First-principles data

B1 MgO, O vacancy, defect charge +1, electron spin 1/2, local symmetry close to Oh
functional: PBEsol on HSE06 geometries
spin population summed over all Mg atoms: 0.74 electrons
spin population summed over all O atoms: 0.26 electrons